Simulation summary

Cd2AsCl in P3m1 (+2% biaxial strain in the (0001) plane, other dimensions held) was studied in PET-OMat-S (machine-learned potential), where its energy relative to the unstrained structure equals 6.597 meV atom⁻¹ and its average in-plane stress (σxx + σyy)/2 (tensile > 0) equals 1.585 GPa.
Ge2N4Si in Pm (under biaxial strain of +3% in the (001) plane) was studied in SevenNet-l3i5+D3(BJ) (machine-learned potential), where its energy relative to the unstrained structure equals 21.34 meV atom⁻¹ and its average in-plane stress (σxx + σyy)/2 (tensile > 0) equals 9.460 GPa.
Within CHGNet 0.3.0 (machine-learned potential), O2Ti(B) in C2/m (under uniaxial strain of +1.2% in the [001] direction) is found to have an energy relative to the unstrained structure of 0.785 meV atom⁻¹ and a σ_uniaxial (tensile > 0) of 1.807 GPa.
yttrium rhodium carbide (YRh3C) in Pm-3m (under uniaxial strain of +1.5% in the [111] direction) was studied in PBEsol, where its energy relative to the unstrained structure equals 2.199 meV atom⁻¹ and its σ_uniaxial (tensile > 0) equals 3.433 GPa.
CrSi2-type HfSn2 (under biaxial strain of +2.4% in the (0001) plane) was studied in PBEsol (remark: doubtful), where its energy relative to the unstrained structure equals 17.25 meV atom⁻¹.
Within rigid-ion Morse (force field), ordered Mg0.6Zn0.4O in R-3m (under uniaxial strain of +3% in the [0001] direction) is found to have an energy relative to the unstrained structure of 7.215 meV atom⁻¹ and a σ_uniaxial (tensile > 0) of 8.418 GPa.
Within PBEsol, ordered Ga0.75Al0.25Sb in Pmm2 (+1.5% [010] uniaxial strain, lateral dimensions fixed) is found to have an energy relative to the unstrained structure of 1.739 meV atom⁻¹ and a σ_uniaxial (tensile > 0) of 1.389 GPa.
Within EAM (force field), the Ti-Co-Ni-Al compound TiCoNi2Al2 in P3m1 (under biaxial strain of +1% in the (0001) plane) is found to have an energy relative to the unstrained structure of 1.814 meV atom⁻¹ and an average in-plane stress (σxx + σyy)/2 (tensile > 0) of 2.063 GPa.
Within LDA, clausthalite (PbSe) (under biaxial strain of +1% in the (111) plane) is found to have an energy relative to the unstrained structure of 1.222 meV atom⁻¹ and an average in-plane stress (σxx + σyy)/2 (tensile > 0) of 0.755 GPa.
Within PBE, AsBrCdHg in R3m (under uniaxial strain of -1.2% in the [0001] direction) is found to have an energy relative to the unstrained structure of 0.646 meV atom⁻¹ and a σ_uniaxial (tensile > 0) of -0.491 GPa.
Within PBE, a 2D sheet of lead chloride (PbCl2) (in-plane strain: +1.5%, biaxial) is found to have an energy relative to the unstrained structure of 1.702 meV atom⁻¹ and an average in-plane stress (tensile positive) of 0.315 N/m.
niobium tungsten oxide (NbWO5) in Amm2 (under biaxial strain of +2.4% in the (001) plane) was studied in SevenNet-0 (machine-learned potential), where its energy relative to the unstrained structure equals 19.13 meV atom⁻¹ and its average in-plane stress (σxx + σyy)/2 (tensile > 0) equals 8.468 GPa.
lead zirconium titanium oxide (Pb3ZrTi2O9) in Pmm2 (under biaxial strain of +2% in the (001) plane) was studied in PBEsol, where its energy relative to the unstrained structure equals 5.915 meV atom⁻¹ and its average in-plane stress (σxx + σyy)/2 (tensile > 0) equals 3.721 GPa.
rutile GeO2 (+1.6% [100] uniaxial strain, lateral dimensions fixed) was studied in LDA, where its energy relative to the unstrained structure equals 2.138 meV atom⁻¹ and its σ_uniaxial (tensile > 0) equals 4.735 GPa.
Sn2GeSiO8 in C2 (-1.5% uniaxial strain along [100]) was studied in MACE-MPA-0 (machine-learned potential), where its energy relative to the unstrained structure equals 0.299 meV atom⁻¹ and its σ_uniaxial (tensile > 0) equals -0.342 GPa.
ordered Mg0.5Zn0.5Al2O4 in F-43m (under biaxial strain of +2.4% in the (001) plane) was studied in PBEsol, where its energy relative to the unstrained structure equals 8.512 meV atom⁻¹ and its average in-plane stress (σxx + σyy)/2 (tensile > 0) equals 5.881 GPa.